Calculated properties

According to DFT-r2SCAN, Ag at the Σ7 (321)[1̄11] STGB of bcc Mo (solute replacing Mo at 2.0 Å from the GB plane, coverage of 1 atom per 0.93 nm²) (remark: this method missed its lab check) has an E_seg relative to a substitutional site in bulk Mo (negative if bound) of -0.56 eV.